Calculated properties

4H-carborundum (P63mc), Er_Si center, 4H polytype, quasicubic silicon site, -1 charge state, without phonon-electron scattering, orientational average
functional: r2SCAN + T-matrix and Boltzmann transport
remark: this method missed its lab check on dopants that give free carriers; the defect's scattering is probably a little low; rough, as it's largely extrapolated to long waves
phonon heat conductivity for 1 × 10²¹ defects per cubic centimeter at 300 K: 37.6 W/mK